Compound & Symmetry & System & Method & Remark & Result \\
\hline
HfC & Fm-3m & dissolved Rh, rich limits set by the pure elements or spontaneous vacancies, ignoring other compounds & PBEsol on r2SCAN geometries & the same calculation in r2SCAN missed its lab check & Hf-rich equilibrium activation enthalpy of diffusion via V_C, with its most stable site as the zero of energy 2.77 eV; C-rich equilibrium activation enthalpy of diffusion via V_C, with its most stable site as the zero of energy 6.42 eV \\
MoC & P-6m2 & dissolved Fe, rich limits set by the pure elements or spontaneous vacancies, ignoring other compounds & r²SCAN & this method missed its lab check; this route is in doubt & Mo-rich equilibrium activation enthalpy of diffusion via V_C, with its most stable site as the zero of energy 6.24 eV; C-rich equilibrium activation enthalpy of diffusion via V_C, with its most stable site as the zero of energy 7.52 eV \\